Computed values

| Compound | Symmetry | System | Theory | Remark | Result |
|---|---|---|---|---|---|
| Ag6AlF12 | R-3 | - | DFT-r2SCAN | - | decomposition energy per F2 released 3.31 eV per molecule; mass loss as F2 in the first decomposition step 3.5 % |
| EuAgF4 | I41/amd | - | DFT-r2SCAN | - | decomposition energy per F2 released 4.23 eV per molecule; mass loss as F2 in the first decomposition step 1.7 % |
| CaAgF5 | P-1 | species: F2, floor: F2 1.2 | DFT-HSE06 | the crystal is unstable | decomposition energy per F2 released 0.15 eV per molecule |